DFT results

Formula, Symmetry, System, Functional, Remark, Result
bare W(110) versus amorphous Si3N4 with 4.3 NH2 and 4.3 NH per nm², -, "initial uptake of bis(tert-butylimido)bis(dimethylamido)molybdenum after the inhibitor 3-hexyne (100 Pa; a layer with a one-molecule gap in each cell wherever it stays), precursor at 10 Pa", transition-state theory on rev-vdW-DF2//r²SCAN+rVV10 (no better than guessing on published processes), "this method missed its lab check on sticking probabilities; first steps on ideal surfaces, not a film's selectivity; one patch of a glass that a learned potential made; the limits are for a further step that takes 1 s or no time; the slab has a lower form; this approach missed its lab check on selectivity; uptake on W(110) is rough", "lower bound on the base-10 logarithm of the uptake rate on W(110) relative to Si3N4 at 150 °C -54.9; lower bound on the base-10 logarithm of the uptake rate on W(110) relative to Si3N4 at 250 °C -44.7; lower bound on the base-10 logarithm of the uptake rate on W(110) relative to Si3N4 at 350 °C -37.8; maximum log10 ratio of uptake rates, W(110) over Si3N4, at 150 °C (upper bound) -41.3; maximum log10 ratio of uptake rates, W(110) over Si3N4, at 250 °C (upper bound) -33.7; maximum log10 ratio of uptake rates, W(110) over Si3N4, at 350 °C (upper bound) -28.5"
the gas-phase ion-pair formation e⁻ + AuCl(PMe3) → Au(PMe3)⁺ + Cl⁻ + e⁻, -, -, ωB97M-V//ωB97X-D3(BJ), not checked against measurements, "Eth (thermochemical, 0 K) 6.66 eV"
HfZrO4, Pc, "Sc(Hf)-H(i), polar orthorhombic phase, Hf and Zr in alternate (001) planes, charge +1, C1 symmetry, local vibrational mode: the 2nd highest of 3, a bend or wag of H across its bond to O", RPBE at r²SCAN's lattice, -, wave number within the harmonic approximation 951 cm⁻¹
amorphous In-Ga-Zn oxide (In:Ga:Zn = 1:2:1), -, "O atom (bonded to 2 In and 1 Ga; 3.22 Å from the defect) at an O vacancy (charge 0; the missing O was bonded to 3 In; nearest metals In at 1.8 Å, In at 2.0 Å, In at 2.6 Å, Ga at 3.4 Å and Ga at 4.0 Å)", r2SCAN, not checked against measurements; a learned potential made the glass; includes a lasting rearrangement of the glass; with the core hole its sign may differ, initial-state O 1s binding energy relative to the average for oxygen in the defect-free film -0.27 eV; initial-state O 1s core-level shift (CLS) from the same atom's binding energy in the pristine structure 0.03 eV
amorphous SiO2 with 4.1 OH per nm², -, "reaction O-H* + O-HfCl3* → (O)2HfCl2* + HCl (later ligand exchange; following O-H* + HfCl4 → O-HfCl3* + HCl; the grafted Hf is bonded to one O and one OH of the surface), 1.45 nm² cell", RPBE//r²SCAN+rVV10, r2SCAN+rVV10 missed its lab check on barriers; a higher saddle may lie on the way; one patch of a glass that a learned potential made, "reaction barrier 0.24 eV; energy barrier of the reverse surface reaction, from adsorbed products -0.27 eV; overall energy barrier including desorption (largest rise from any state to a later one) 0.50 eV"
amorphous InGaZnO4, -, "O atom (bonded to 3 In and 1 Zn; 4.00 Å from the defect) at an O vacancy holding one H (charge -1; as H on metal; the missing O was bonded to 1 In, 1 Ga and 1 Zn; nearest metals Ga at 1.4 Å, In at 1.7 Å, Zn at 2.2 Å, Zn at 3.3 Å and In at 3.5 Å)", HSE06 on r²SCAN geometries, "such values missed their lab check; a learned potential made the glass; metals trap two of the electrons, and in HSE06 such forms are almost never as stable as charge +1", ¹⁷O C_Q 2.52 MHz
second transition state in the aqueous cleavage of the Si-N bond of Si(OH)3-NH2 (a cluster model of silicon nitride) by HF with H3PO4, -, "3 further explicit waters, etchant at 1 mol/L, its parts already together, associative path; at this point: Si-N breaks", ωB97M-V/SMD//B3LYP-D4, -, bond order (Wiberg) of the Si–N linkage to the departing fragment 0.10; q_IAO(central Si) 1.98 e; IAO partial charge of the leaving nitrogen atom -0.85 e
amorphous oxide with a metal composition of In:Ga:Zn = 2:1:1, -, "Ga atom (bonded to 4 O; 3.55 Å from the defect) at an O vacancy holding one H (charge +1; as H on metal; the missing O was bonded to 2 In and 1 Ga; nearest metals In at 2.1 Å, In at 2.1 Å, Ga at 2.8 Å, Zn at 3.7 Å and Ga at 3.9 Å)", r2SCAN, such values missed their lab check; a learned potential made the glass; includes a lasting rearrangement of the glass, quadrupole interaction constant C_Q of the ⁷¹Ga nucleus 14.1 MHz; η (EFG) 0.77
clean Si(001)-(2×1) with a top layer of As, -, "reaction Sb (adatom) + As (top layer) → Sb (top layer) + As (adatom) (an adatom's exchange into the top layer), cell cross-section 2.36 nm² parallel to the surface", HSE06-D3(BJ)//r²SCAN+rVV10, not checked against measurements, "energy of reaction to the product, lowest-energy site found 0.35 eV"
an O vacancy with added Se near the interface of amorphous SiO2 on amorphous InGaZnO4 (model 2), -, 1.2 Å into the amorphous InGaZnO4 from interface 1, HSE06, one site in one model; the defect moves or rebonds away from this site; a nearby site is lower; a lower structure may be missing; not checked against measurements, "E_bind of Se (isolated-atom reference, positive = stable against loss of the atom), EF at the amorphous InGaZnO4 CBM 3.20 eV"
"Al-substituted rutile TiO2 (16-f.u. supercell, 2 Al_Ti, 1 oxygen vacancy)", -, "lowest arrangement found, stress-free, space group Fmm2, the ideal rutile cell's axes a ≤ b", PBEsol on r²SCAN+rVV10 geometries, not checked against measurements, average Born effective charge of Al along the a axis 3.92 e; mean Al BEC along b 3.92 e; mean Z*cc(Al) 3.47 e; average Born effective charge of Ti along the a axis 5.50 e; mean Ti BEC along b 5.50 e; mean Z*cc(Ti) 7.13 e
anatase TiO2 with 1 Mg for Ti and 1 interstitial Mg in 16 formula units, -, "lowest arrangement found, stress-free, space group Pmm2, the ideal anatase cell's axes a ≤ b", r²SCAN+rVV10, not checked against measurements, lattice parameter a 3.808 Å; lattice constant b 3.834 Å; c-axis lattice constant 9.429 Å; volume per formula unit 34.42 Å³